DFT results

compound	space group	system	method	r²SCAN-based G₀W₀ offset of the lowest unoccupied d level above the conduction band edge [eV]
CaMn<sub>2</sub>As<sub>2</sub>	P-3m1, No. 164	start: r²SCAN	spin-polarised G₀W₀@r2SCAN	0.00